DFT results

With rev-vdW-DF2, we obtain for CH2CHCCH adsorbed on Ru(10-15) (remark: this method missed its lab check on binding energies) a harmonic Gibbs free energy of adsorption at 10 Pa and 200 °C of -2.78 eV, a harmonic Gibbs free energy of adsorption at 10 Pa and 300 °C of -2.48 eV and a harmonic Gibbs free energy of adsorption at 10 Pa and 400 °C of -2.18 eV.